Cr4Cd2CAs [P-3m1] by DFT (LDA) (remark: not the ground state; doubtful) → density of states N(E) averaged over approximately EF ± 0.2 eV 1.009 states/eV per atom